Computed values

According to binary-encounter-Bethe (BEB) theory on Hartree-Fock orbitals with an ωB97M-V threshold, gaseous Mg(OH)(OMe) (name: hydroxo(methoxo)magnesium) (remark: not checked against measurements) has a total electron-impact ionization cross section at 10 eV of 0.0627 Å², a total electron-impact ionization cross section at 12 eV of 0.498 Å², a total electron-impact ionization cross section at 15 eV of 1.44 Å², a total electron-impact ionization cross section at 20 eV of 3.29 Å², a total electron-impact ionization cross section at 30 eV of 6.04 Å² and a total electron-impact ionization cross section at 50 eV of 8.43 Å².
According to binary-encounter-Bethe (BEB) theory on Hartree-Fock orbitals with an ωB97M-V threshold, gaseous IrF(NH2) (name: amidofluoroiridium) (remark: not checked against measurements; Hartree-Fock's electronic state may differ from DFT's; a ground state's spin is unsure) has a total electron-impact ionization cross section at 10 eV of 0.0635 Å², a total electron-impact ionization cross section at 12 eV of 0.350 Å², a total electron-impact ionization cross section at 15 eV of 1.25 Å², a total electron-impact ionization cross section at 20 eV of 2.91 Å², a total electron-impact ionization cross section at 30 eV of 5.58 Å² and a total electron-impact ionization cross section at 50 eV of 7.93 Å².
According to binary-encounter-Bethe (BEB) theory on Hartree-Fock orbitals with an ωB97M-V threshold, gaseous Ge(vinyl)4 (name: tetravinylgermane) (remark: not checked against measurements) has a total electron-impact ionization cross section at 10 eV of 0.139 Å², a total electron-impact ionization cross section at 12 eV of 1.40 Å², a total electron-impact ionization cross section at 15 eV of 4.02 Å², a total electron-impact ionization cross section at 20 eV of 8.79 Å², a total electron-impact ionization cross section at 30 eV of 16.0 Å² and a total electron-impact ionization cross section at 50 eV of 21.7 Å².
At the binary-encounter-Bethe (BEB) theory on Hartree-Fock orbitals with an ωB97M-V threshold level, gaseous Al(OH)2 (name: dihydroxoaluminium) (remark: not checked against measurements) shows a total electron-impact ionization cross section at 10 eV of 0.292 Å², a total electron-impact ionization cross section at 12 eV of 0.573 Å², a total electron-impact ionization cross section at 15 eV of 1.09 Å², a total electron-impact ionization cross section at 20 eV of 2.36 Å², a total electron-impact ionization cross section at 30 eV of 4.27 Å² and a total electron-impact ionization cross section at 50 eV of 5.86 Å².
According to binary-encounter-Bethe (BEB) theory on Hartree-Fock orbitals with an ωB97M-V threshold, gaseous GeH3I (name: iodogermane) (remark: not checked against measurements) has a total electron-impact ionization cross section at 10 eV of 0.232 Å², a total electron-impact ionization cross section at 12 eV of 1.18 Å², a total electron-impact ionization cross section at 15 eV of 3.00 Å², a total electron-impact ionization cross section at 20 eV of 5.65 Å², a total electron-impact ionization cross section at 30 eV of 8.67 Å² and a total electron-impact ionization cross section at 50 eV of 10.3 Å².
At the binary-encounter-Bethe (BEB) theory on Hartree-Fock orbitals with an ωB97M-V threshold level, gaseous GeI2 (name: diiodogermylene) (remark: not checked against measurements) shows a total electron-impact ionization cross section at 10 eV of 0.321 Å², a total electron-impact ionization cross section at 12 eV of 1.89 Å², a total electron-impact ionization cross section at 15 eV of 4.94 Å², a total electron-impact ionization cross section at 20 eV of 8.65 Å², a total electron-impact ionization cross section at 30 eV of 12.6 Å² and a total electron-impact ionization cross section at 50 eV of 14.4 Å².
According to binary-encounter-Bethe (BEB) theory on Hartree-Fock orbitals with an ωB97M-V threshold, gaseous WClBr4 (name: tetrabromochlorotungsten) (remark: not checked against measurements; its ionization threshold is unsure; Hartree-Fock's electronic state may differ from DFT's) has a total electron-impact ionization cross section at 10 eV of 0.272 Å², a total electron-impact ionization cross section at 12 eV of 1.07 Å², a total electron-impact ionization cross section at 15 eV of 3.94 Å², a total electron-impact ionization cross section at 20 eV of 9.73 Å², a total electron-impact ionization cross section at 30 eV of 16.7 Å² and a total electron-impact ionization cross section at 50 eV of 21.7 Å².
According to binary-encounter-Bethe (BEB) theory on Hartree-Fock orbitals with an ωB97M-V threshold, gaseous InH2(OiPr) (name: dihydrido(isopropoxo)indium) (remark: not checked against measurements) has a total electron-impact ionization cross section at 10 eV of 0.153 Å², a total electron-impact ionization cross section at 12 eV of 0.685 Å², a total electron-impact ionization cross section at 15 eV of 2.04 Å², a total electron-impact ionization cross section at 20 eV of 5.20 Å², a total electron-impact ionization cross section at 30 eV of 9.71 Å² and a total electron-impact ionization cross section at 50 eV of 13.7 Å².
At the binary-encounter-Bethe (BEB) theory on Hartree-Fock orbitals with an ωB97M-V threshold level, gaseous AgMe (name: methylsilver) (remark: not checked against measurements; Hartree-Fock's electronic state may differ from DFT's) shows a total electron-impact ionization cross section at 10 eV of 0.347 Å², a total electron-impact ionization cross section at 12 eV of 0.768 Å², a total electron-impact ionization cross section at 15 eV of 1.59 Å², a total electron-impact ionization cross section at 20 eV of 3.45 Å², a total electron-impact ionization cross section at 30 eV of 5.91 Å² and a total electron-impact ionization cross section at 50 eV of 7.93 Å².
At the binary-encounter-Bethe (BEB) theory on Hartree-Fock orbitals with an ωB97M-V threshold level, gaseous GeMe3(OMe) (name: methoxytrimethylgermane) (remark: not checked against measurements) shows a total electron-impact ionization cross section at 10 eV of 0.0782 Å², a total electron-impact ionization cross section at 12 eV of 0.422 Å², a total electron-impact ionization cross section at 15 eV of 1.57 Å², a total electron-impact ionization cross section at 20 eV of 5.16 Å², a total electron-impact ionization cross section at 30 eV of 10.6 Å² and a total electron-impact ionization cross section at 50 eV of 15.1 Å².
According to binary-encounter-Bethe (BEB) theory on Hartree-Fock orbitals with an ωB97M-V threshold, gaseous Mo(CO)4(PF3) (name: tetracarbonyl(trifluorophosphine)molybdenum) (remark: not checked against measurements; Hartree-Fock's electronic state may differ from DFT's) has a total electron-impact ionization cross section at 10 eV of 0.486 Å², a total electron-impact ionization cross section at 12 eV of 1.35 Å², a total electron-impact ionization cross section at 15 eV of 2.52 Å², a total electron-impact ionization cross section at 20 eV of 4.95 Å², a total electron-impact ionization cross section at 30 eV of 10.9 Å² and a total electron-impact ionization cross section at 50 eV of 17.0 Å².
At the binary-encounter-Bethe (BEB) theory on Hartree-Fock orbitals with an ωB97M-V threshold level, gaseous SiCl3(OPh) (name: trichloro(phenoxy)silane) (remark: not checked against measurements) shows a total electron-impact ionization cross section at 10 eV of 0.217 Å², a total electron-impact ionization cross section at 12 eV of 0.881 Å², a total electron-impact ionization cross section at 15 eV of 2.72 Å², a total electron-impact ionization cross section at 20 eV of 7.73 Å², a total electron-impact ionization cross section at 30 eV of 15.5 Å² and a total electron-impact ionization cross section at 50 eV of 22.3 Å².